First-principles data

1. PbMgYTaO6 [F-43m]: MS2 (remark: doubtful) hole mass (harmonic mean over directions) 1.005 m_e
2. tetragonal Al2La4O [I4/mmm]: PBEsol lowest optical phonon at the zone centre (negative if imaginary) 55.39 cm⁻¹